GaN (gallium nitride), Ga monovacancy adjacent to a B-on-Ga substitution, net charge -3 e
functional: r²SCAN
remark: such values missed their lab check, which had only other elements
mean Ga 2p BE shift vs. defect-free bulk in the initial-state approximation (2 atoms 2.6 Å from the defect centre, lower-valued of 2 groups at this distance): -1.34 eV
mean Ga 2p BE shift vs. defect-free bulk in the initial-state approximation (2 atoms 2.6 Å from the defect centre, higher-valued of 2 groups at this distance): -1.20 eV
mean Ga 2p BE shift vs. defect-free bulk in the initial-state approximation (2 atoms 3.5 Å from the defect centre, lower-valued of 2 groups at this distance): -1.40 eV
Ga 2p BE(defective) − BE(pristine), initial state only, single atom, higher-valued of 2 kinds of site at 3.5 Å from the defect centre: -0.83 eV
mean initial-state Ga 2p binding energy shift of 3 atoms at 4.1 Å from the defect centre, relative to the pristine crystal: -0.75 eV
mean initial-state Ga 2p binding energy shift of 2 atoms at 4.2 Å from the defect centre, relative to the pristine crystal: -1.35 eV